Simulation summary

compound & space group & method & remark & ΔE relative to the P4mm ordered structure (54% unlike pairs) [meV atom⁻¹] \\
\hline
TaNbSe & I4mm & HSE03 & doubtful: it includes the strain energy of another functional's geometry & -13.93 \\